DFT results

| Formula | Symmetry | System | Functional | Enthalpy of formation [eV per atom] |
|---|---|---|---|---|
| CaIn | Pm-3m | - | DFT (r2SCAN) | -0.58 |
| SnIr2O7 | P21/c | - | r²SCAN+rVV10 | -1.12 |
| SbTe2 | C2/m, monoclinic | NM calculation | r²SCAN+rVV10 | -0.04 |
| Bi3GaSe6 | P-3m1, trigonal | - | r²SCAN+rVV10 | -0.41 |
| GaRuNbO6 | P-1, triclinic | - | DFT (r2SCAN) | -2.09 |
| YSn2TaN4 | P1 | - | r²SCAN+rVV10 | -0.88 |
| GdNi3O6 | C2/m, monoclinic | - | r²SCAN+U | -1.63 |
| Ti4Mn | I4/m, tetragonal | - | DFT (r2SCAN) | -0.04 |
| Ba2TiTaO6 | P4/mmm | - | DFT (r2SCAN) | -3.32 |
| PdTe4 | P-3m1, trigonal | - | r²SCAN+rVV10 | -0.17 |
| Ni6Ir | R-3, rhombohedral | - | DFT (r2SCAN) | 0.00 |
| Ni3Ga2Sb4 | I4/mmm, tetragonal | - | r²SCAN+rVV10 | 0.15 |
| Cu6Sn | P63/m | - | DFT (r2SCAN) | 0.05 |
| La4AsO2 | P3m1 | - | r²SCAN+rVV10 | -2.19 |
| La2MgSnTe6 | P4/nmm, tetragonal | - | r²SCAN+rVV10 | -1.22 |
| LaVMn2 | P-3m1 | - | DFT (r2SCAN) | -0.07 |